{"formula": "pristine Mo(110)", "case": "surface Mo atom (bonded to 10 Mo, and to 2 C and Co of the adsorbate; 0.1 Å below the adsorbate-free surface's top heavy atom; one of 2 alike) beside intact adsorbed dicobalt hexacarbonyl tert-butylacetylene, surface concentration Γ = 0.65 nm⁻²", "xc": "PBEsol ΔSCF on r²SCAN+rVV10 geometries", "remark": "its lab check passed, but had no case like this; partly dissociated, with a bond stretched by over 18%", "Mo 3d5/2 BE (vs. EF, one-point calibration to experiment) [eV]": 227.40, "molybdenum 3d5/2 core-electron binding energy shift (ΔCEBE) from the same level in the substrate [eV]": -0.50}